First-principles data

- TiN(111), with a full layer of NH in the places of the next N, Cl atom (bonded to Zr; accepting an H bond from N; one of 4 alike) of intact adsorbed ZrCl4, coverage 1.08 per nm²: RPBE ΔSCF on r²SCAN+rVV10 geometries (remark: not checked against measurements; an idealized termination) Cl 2p3/2 binding energy shift relative to Cl bonded to Zr in gas-phase ZrCl₄ (work function of the adsorbate-free surface added) -5.61 eV